An O atom (bonded to 2 In and 2 Zn; 3.90 Å from the defect) at an O vacancy (charge 0; the missing O was bonded to 1 In, 1 Ga and 2 Zn; nearest metals In at 1.7 Å, Ga at 1.7 Å, Zn at 2.4 Å, Zn at 2.8 Å and In at 3.6 Å) in amorphous-phase InGaZnO4 was studied in HSE06 on r2SCAN geometries (remark: such values missed their lab check; a learned potential made the glass), where its ¹⁷O NMR quadrupolar coupling parameter C_Q equals 2.81 MHz.